Computed values

We ran r2SCAN+rVV10 on tricarbonyl(trimethylenemethane)ruthenium adsorbed on a full inhibitor layer of 1,3-dimethylimidazol-2-ylidene (bound by IMe → C5H7N2* + ½ H2; 3.4 per nm²) on bare Cu(111) (1.48 nm² cell) and found that its shortest distance from the molecule's O to an inhibitor's H is 2.38 Å, its z(Ru, precursor) − z(top heavy atom, undisturbed layer) is 2.4 Å and its adsorbate net charge from Bader analysis is -0.08 e.